We ran LDA on r2SCAN+rVV10 geometries on a shorted capacitor of tetragonal (P4mm) BaTiO₃ (001) on SrO-ended SrRuO₃(001) and under Au(001) (17 cation planes, TiO₂-terminated, cubic perovskite SrRuO₃ and fcc Au electrodes strained to the film, abrupt single-domain model, P down after spontaneous switching from P up) (remark: not checked against measurements; sensitive to the k-mesh; a band edge is near the Fermi level in r2SCAN+rVV10, so carriers may spill into the film) and found that its out-of-plane E-field in the film (negative if depolarizing) is -0.2 MV/cm. When Ga on Zr's site next to N on O's site in monoclinic ZrO2 (P21/c) (charge -1, spin 1/2, on the O site with 3 Zr at a mean 2.09 Å, about C1 symmetry, nucleus: Ga with 5 O at 1.93 to 2.16 Å and 1 N at 1.98 Å, part of the defect, 1.98 Å from the atom with the most spin) is calculated with r2SCAN on HSE06 geometries (remark: this charge is never the stable one; the isotropic part lacks core polarization; in a test radical the isotropic part was over 25% off the all-electron value), the ⁶⁹Ga isotropic hyperfine coupling is -159 MHz and the axial hyperfine coupling constant b of ⁶⁹Ga (with A∥ = a + 2b) is 2.03 MHz. We ran LAK on r2SCAN geometries on a Ga atom (bonded to 4 O and 1 H; to 4 O without the defect; 1.84 Å from the defect) at an O vacancy holding two H (charge 0; as two H on metals; the missing O was bonded to 1 In, 1 Ga and 2 Zn; nearest metals Zn at 1.9 Å, Zn at 2.0 Å, In at 2.2 Å, Ga at 2.3 Å and Ga at 3.6 Å) in amorphous In-Ga-Zn oxide (In:Ga:Zn = 1:4:1) (remark: such values missed their lab check; a learned potential made the glass; includes a lasting rearrangement of the glass) and found that its ⁷¹Ga C_Q is -13.6 MHz. When a Zn atom (bonded to 5 O; 2.44 Å from the defect) at interstitial H (charge -1; as a hydroxyl; nearest metals Zn at 2.3 Å, Zn at 2.4 Å, In at 2.6 Å, Ga at 2.6 Å and Ga at 2.7 Å) in amorphous 2:3:1 indium-gallium-zinc oxide is calculated with r²SCAN (remark: such values missed their lab check; a learned potential made the glass; metals trap two of the electrons, and in HSE06 such forms are almost never as stable as charge +1; includes a lasting rearrangement of the glass), the ⁶⁷Zn quadrupole coupling constant (C_Q) is 22.7 MHz and the EFG tensor asymmetry is 0.29. We ran binary-encounter-Bethe (BEB) theory on Hartree-Fock orbitals with an ωB97M-V threshold on gaseous InMe2(SiH3) (name: dimethyl(silyl)indium) (remark: this method missed its lab check) and found that its peak total electron-impact ionisation cross-section is 14.7 Å². We ran r2SCAN+rVV10 with HSE06 band edges on a Si(S) center in ordered GeSe₀.₇₅S₀.₂₅ (P1̄, triclinic) (alloy with ordered site occupancies, growth conditions best suited to forming the defect, μ_Si − μ_Si(elemental) = -1.06 eV, μ_S − μ_S(elemental) = -0.6 eV) (remark: not checked against measurements) and found that its E_form at the VBM (q = +4) is 3.01 eV, its E_form at the VBM (q = +2) is 2.80 eV, its E_form at the VBM (q = +1) is 3.10 eV, its E_form at the VBM (q = 0) is 3.21 eV, its E_form at the VBM (q = -1) is 3.81 eV and its E_form at the VBM (q = -2) is 4.25 eV. We ran PBEsol on r2SCAN geometries on an Y(Ni) center in Ni₃Si (Pm3̄m, cubic) (remark: not checked against measurements) and found that its Y impurity formation energy, referenced to bulk Y and bulk Ni is 2.34 eV. When the ligand transfer F* + TiCl4 → Cl* + TiFCl3, which hands Cl to a top Zr atom (originally bonded to 6 F) on (1̄11) surface of β-ZrF₄ (periodic surface cell, 1.80 nm² in area) is calculated with transition-state theory on RPBE//r2SCAN+rVV10 (remark: r2SCAN+rVV10 missed its lab check on barriers; a higher saddle may lie on the way; the products lie above the transition state), the log10 of the rate in s⁻¹ at which a free site reacts over the barrier with the gas at 1 Torr, 150 °C is -7.4, the log10 of the rate in s⁻¹ at which a free site reacts over the barrier with the gas at 1 Torr, 250 °C is -5.8 and the log10 of the rate in s⁻¹ at which a free site reacts over the barrier with the gas at 1 Torr, 350 °C is -4.8. We ran ωB97X-D3(BJ) on the TS for gas-phase activation of CH₃OH by CuI via oxidative addition to form CuH(CH₃O)I (triplet pathway) and found that its magnitude of ν_imag is 1406 cm^-1, its net Hirshfeld charge on the first reactant moiety is 0.14 e and its net spin population (α − β) on the first reactant moiety is 1.18. We ran transition-state theory with Eckart tunneling on ωB97M-V//ωB97X-D3(BJ) on the gas-phase abstraction Ru(cod)(CO)3 + H → Ru(cyclo[CH2CH2CHCHCH2CHCHCH])(CO)3 + H2 (cod: 1,5-cyclooctadiene) (remark: not checked against measurements) and found that its log10 of the ratio of reaction rate to collision rate at 100 °C in the high-pressure limit is -4.2, its log10 of the ratio of reaction rate to collision rate at 200 °C in the high-pressure limit is -3.8, its log10 of the ratio of reaction rate to collision rate at 300 °C in the high-pressure limit is -3.6 and its log10 of the ratio of reaction rate to collision rate at 400 °C in the high-pressure limit is -3.3. When the protolytic elimination of HF from PtF₆ + CH₃SH to form Pt(CH₃S)F₅ in the gas phase is calculated with PBE0-D3(BJ)//ωB97X-D3(BJ) (remark: the same calculation in ωB97M-V missed its lab check on activation energies; one step's saddle wasn't found in DFT; strong spin-orbit coupling is left out), the ΔHTS (T = 298 K, triplet, step 2/2, rel. to separated reactants) is -172.4 kJ/mol. When a Ca(Hf)-Hᵢ pair in monoclinic HfO₂ (P2₁/c, monoclinic) (overall spin moment 0 μB when the defect charge is +1, 1 μB when it is 0, metastable arrangement when it is 0) is calculated with DD-r2SCAN (remark: one charge is never the lowest (negative U); one vibration describes it poorly; such values missed their lab check), the effective phonon energy at charge +1, +1/0 configuration coordinate is 84 meV, the Huang–Rhys factor for lattice relaxation after the charge-state change +1 → 0, evaluated in charge state 0 is 120 and the effective phonon energy at charge 0, +1/0 configuration coordinate is 36 meV.